{"formula": "interstitial H near the interface of SiO2 on relaxed Si0.25Ge0.75(001)", "case": "1.0 Å into the amorphous SiO2 from interface 2, bonded to 1 Ge + 1 Si at charge +1, bonded to 1 Si at charge -1", "xc": "TASK", "remark": "one site in one model; shallow levels aren't counted; its depth differs with its charge", "thermodynamically stable charge state for EF at the Si0.25Ge0.75 valence band maximum [e]": 1, "thermodynamically stable charge state at EF = E_CBM in Si0.25Ge0.75 [e]": -1}